bare TiO2 anatase (101) surface, Cl atom (bonded to Mo, and to Ti of the surface; Cl-Mo 2.43 Å, Cl-surface Ti 2.65 Å) of intact adsorbed MoOCl4, 0.86 nm⁻² coverage by r²SCAN ΔSCF on r²SCAN+rVV10 geometries (remark: its lab check passed, but had no case like this; partly dissociated, with a bond stretched by over 18%; at best metastable, as a reacted form is lower) → Cl 2p3/2 core-level binding energy (CLBE, from the surface's pre-adsorption vacuum level, aligned to one measured peak) 204.10 eV
bare Co(0001), Cl atom (bonded to 3 Co of the surface; one of 3 alike) of the adsorbed product of the step MoCl3* → MoCl2* + Cl* (earlier: MoCl5 dissociates at its bond to Cl, then the fragment gives Cl to the face), coverage 1.19 per nm² by PBEsol ΔSCF on r²SCAN+rVV10 geometries (remark: its lab check passed, but had no case like this; the product may have lower forms) → Cl 2p3/2 core-level binding energy (CLBE, Fermi-level reference, aligned to one measured peak) 198.64 eV
β-Si3N4(0001) with 6.0 OH and 6.0 NH per nm², Cl atom (bonded to Ta; accepting 2 H bonds from O; one of 5 alike) of intact adsorbed TaCl5, coverage 0.67 per nm² by PBEsol ΔSCF on r²SCAN+rVV10 geometries (remark: its lab check passed, but had no case like this; the surface is metastable, as it has a lower form; a bond of the surface opens) → Cl 2p3/2 core-level binding energy (CLBE, from the surface's pre-adsorption vacuum level, aligned to one measured peak) 204.20 eV
bare a-Al2O3, Cl atom (bonded to Al of the surface) of reacted BCl3 (split into BCl2 (on Al and O) and Cl (on Al)), 0.90 nm⁻² coverage by HSE06 ΔSCF on r²SCAN+rVV10 geometries (remark: its lab check passed, but had no case like this; one small patch, and a learned potential made the glass; other products may be lower) → Cl 2p3/2 core-level binding energy (CLBE, from the surface's pre-adsorption vacuum level, aligned to one measured peak) 204.28 eV
clean Mo(110) surface, Cl atom (in Cl2W; bonded to W) of reacted WCl6 (split into Cl2W (on Mo) and 4 × Cl (on Mo)), 0.89 nm⁻² coverage by PBEsol ΔSCF on r²SCAN+rVV10 geometries (remark: its lab check passed, but had no case like this; other products may be lower) → Cl 2p3/2 core-level binding energy (CLBE, Fermi-level reference, aligned to one measured peak) 198.47 eV
surface-hydroxylated m-HfO2(-111) (2.3 OH_t and 2.3 OH_br per nm²), Cl atom (in Cl3Ge; bonded to Ge, and to Hf of the surface; one of 2 alike) of reacted GeCl4 (split into Cl3Ge (on Hf and O) and Cl (on Hf)), 0.76 nm⁻² coverage by PBEsol ΔSCF on r²SCAN+rVV10 geometries (remark: its lab check passed, but had no case like this; other products may be lower) → Cl 2p3/2 core-level binding energy (CLBE, from the surface's pre-adsorption vacuum level, aligned to one measured peak) 203.77 eV
AlN(10-10), with one F on each top Al and one H on each top N, Cl atom (in BCl2; bonded to B; one of 2 alike) of reacted BCl3 (split into BCl2F (with F from the slab, with no bond to the surface) and Cl (on Al)), coverage 1.08 per nm² by HSE06 ΔSCF on r²SCAN+rVV10 geometries (remark: its lab check passed, but had no case like this; other products may be lower) → Cl 2p3/2 core-level binding energy (CLBE, from the surface's pre-adsorption vacuum level, aligned to one measured peak) 206.45 eV
α-cristobalite SiO2(101) surface with 4.9 single silanol groups per nm², Cl atom (in Cl2H2O2V; bonded to V; accepting an H bond from O) of the adsorbed product of the step O-VOCl2* + H2O → O-VCl2(OH)2* (earlier: VOCl3 binds at O-H and loses Cl as HCl), 0.61 nm⁻² coverage by r²SCAN ΔSCF on r²SCAN+rVV10 geometries (remark: its lab check passed, but had no case like this; the product may have lower forms) → Cl 2p3/2 core-level binding energy (CLBE, from the surface's pre-adsorption vacuum level, aligned to one measured peak) 204.14 eV
clean Rh(111) surface, Cl atom (in Cl2MoO; bonded to Mo, and to Rh of the surface) of reacted MoOCl4 (split into Cl2MoO (on Rh) and 2 × Cl (on Rh)), 1.01 nm⁻² coverage by r²SCAN ΔSCF on r²SCAN+rVV10 geometries (remark: its lab check passed, but had no case like this; other products may be lower) → Cl 2p3/2 core-level binding energy (CLBE, Fermi-level reference, aligned to one measured peak) 198.73 eV
clean Ti(0001) surface, Cl atom (in Cl4Mo; bonded to Mo, and to 2 Ti of the surface) of the adsorbed product of the step MoCl5 → MoCl4* + Cl*, 0.84 nm⁻² coverage by r²SCAN ΔSCF on r²SCAN+rVV10 geometries (remark: its lab check passed, but had no case like this; the product may have lower forms) → Cl 2p3/2 core-level binding energy (CLBE, Fermi-level reference, aligned to one measured peak) 199.73 eV
clean (110) surface of GaAs, Cl atom (bonded to Ga of the surface) of reacted Cl2 (split into Cl (on As) and Cl (on Ga)), 0.74 nm⁻² coverage by HSE06 ΔSCF on r²SCAN+rVV10 geometries (remark: its lab check passed, but had no case like this; other products may be lower) → Cl 2p3/2 core-level binding energy (CLBE, from the surface's pre-adsorption vacuum level, aligned to one measured peak) 202.84 eV
clean Ta(110) surface, Cl atom (bonded to Hf, and to Ta of the surface; one of 2 alike) of intact adsorbed HfCl4, 0.81 nm⁻² coverage by PBEsol ΔSCF on r²SCAN+rVV10 geometries (remark: its lab check passed, but had no case like this; partly dissociated, with a bond stretched by over 18%) → Cl 2p3/2 core-level binding energy (CLBE, Fermi-level reference, aligned to one measured peak) 199.36 eV
clean hexagonal 4H-SiC(11-20), Cl atom (in Cl3Si; bonded to Si; one of 2 alike) of reacted SiCl4 (split into Cl3Si (on C and Si) and Cl (on Si)), 0.93 nm⁻² coverage by r²SCAN ΔSCF on r²SCAN+rVV10 geometries (remark: its lab check passed, but had no case like this; other products may be lower) → Cl 2p3/2 core-level binding energy (CLBE, from the surface's pre-adsorption vacuum level, aligned to one measured peak) 205.65 eV
distorted, bare (100) slab of cubic TaN, Cl atom (in Cl2In; bonded to In, and to Ta of the surface; one of 2 alike) of reacted InCl3 (split into Cl2In (on Ta) and Cl (on Ta)), 0.65 nm⁻² coverage by RPBE ΔSCF on r²SCAN+rVV10 geometries (remark: its lab check passed, but had no case like this; the thin slab distorts; the surface is metastable, as it has a lower form; the slab is probably too thin, so it may be 0.4 eV off; other products may be lower) → Cl 2p3/2 core-level binding energy (CLBE, Fermi-level reference, aligned to one measured peak) 198.75 eV
Pt(111) slab with a p(2×2) array of O adatoms in threefold fcc positions (¼ monolayer), Cl atom (bonded to Pt of the surface) of reacted SiMe3Cl (split into C3H9Si (on O) and Cl (on Pt)), 0.94 nm⁻² coverage by RPBE ΔSCF on r²SCAN+rVV10 geometries (remark: its lab check passed, but had no case like this; other products may be lower) → Cl 2p3/2 core-level binding energy (CLBE, Fermi-level reference, aligned to one measured peak) 196.90 eV
W(110) with half a monolayer of O adsorbed at three-fold hollows in a (2×1) pattern, Cl atom (bonded to 3 W of the surface) of reacted MoO2Cl2 (split into ClMoO2 (on W) and Cl (on W)), 0.88 nm⁻² coverage by r²SCAN ΔSCF on r²SCAN+rVV10 geometries (remark: its lab check passed, but had no case like this; other products may be lower) → Cl 2p3/2 core-level binding energy (CLBE, Fermi-level reference, aligned to one measured peak) 199.16 eV
amorphous SiO2 on an amorphous InGaZnO4 substrate (structural model 2), added Cl atom (bonded to 2 Zn at 2.28 to 2.51 Å with an angle of 106°; 3.7 Å into the amorphous InGaZnO4 from the interface) at an O vacancy with added 2 Cl (charge 0; 1.9 Å into the amorphous InGaZnO4 from the interface) in a stack by HSE06 ΔSCF (remark: atoms' shifts narrowly missed their lab check; one small model of the interface; includes a wider rearrangement of the stack) → Cl 2p3/2 core-electron binding energy (CEBE) relative to E_v of amorphous InGaZnO4, after one-point calibration to experiment 195.99 eV
clean Al(111) surface, Cl atom (in Cl5Si2; bonded to Si; one of 4 alike) of reacted Si2Cl6 (split into Cl5Si2 (on Al) and Cl (on Al)), 0.91 nm⁻² coverage by r²SCAN ΔSCF on r²SCAN+rVV10 geometries (remark: its lab check passed, but had no case like this; other products may be lower; a charge-transfer final state, so the main line may lie higher) → Cl 2p3/2 core-level binding energy (CLBE, Fermi-level reference, aligned to one measured peak) 199.93 eV
bare CoSi2(111), ending in a Si-Co-Si trilayer, Cl atom (bonded to Si of the surface; one of 2 alike) of reacted NbCl5 (split into Cl3Nb (on Co and Si) and 2 × Cl (on Si)), coverage 0.91 per nm² by RPBE ΔSCF on r²SCAN+rVV10 geometries (remark: its lab check passed, but had no case like this; other products may be lower) → Cl 2p3/2 core-level binding energy (CLBE, Fermi-level reference, aligned to one measured peak) 198.26 eV
bare wurtzite ZnO(10-10), Cl atom (in ClF2; bonded to 2 F, and to O of the surface) of reacted ClF3 (split into ClF2 (on O and Zn) and F (on Zn)), coverage 0.75 per nm² by HSE06 ΔSCF on r²SCAN+rVV10 geometries (remark: its lab check passed, but had no case like this; other products may be lower; less sure, as electrons probably drifted into a level that the hole pulls down; functionals disagree widely) → Cl 2p3/2 core-level binding energy (CLBE, from the surface's pre-adsorption vacuum level, aligned to one measured peak) 209.40 eV
clean (10-10) surface of GaN, Cl atom (bonded to Al, and to Ga of the surface) of intact adsorbed AlMe2Cl, 1.01 nm⁻² coverage by HSE06 ΔSCF on r²SCAN+rVV10 geometries (remark: its lab check passed, but had no case like this; at best metastable, as a reacted form is lower) → Cl 2p3/2 core-level binding energy (CLBE, from the surface's pre-adsorption vacuum level, aligned to one measured peak) 204.34 eV